Calculated properties

At the strained cells' stresses (r2SCAN+rVV10) level, orthorhombic MgCd$_{2}$Te$_{3}$ (Imm2) (temperature: 600, bands: hse06, carriers: electrons, doping: 19) shows a longitudinal elastic modulus (AMSET input) of 59 GPa.

At the r2SCAN+rVV10 level, the (010) surface of BaIn4Se7 (Pc) shows a surface energy of 0.49 J/m2.

At the HSE06 level, triclinic magnesium pyrosulfate (P$\bar{1}$) shows a magnetization M of 0.00 μB per atom.

At the Boltzmann equation in r2SCAN+rVV10 level, rock-salt CaTe (Fm-3m) shows a relative coherence contribution to the lattice thermal conductivity at 300 K (BTE, r2SCAN) of 0.46 %, a ratio of largest to smallest principal lattice thermal conductivity at 300 K from the phonon Boltzmann equation at the r²SCAN level of 1.00, a lattice thermal conductivity along the least conductive direction at 300 K (BTE, r2SCAN) of 11.62 W m-1 K-1, an average phonon broadening relative to mode frequency at 300 K from the BTE with the r2SCAN functional of 1.23 % and a κ$_{l}$,avg (300 K, phonon BTE, r2SCAN) of 11.62 W m-1 K-1.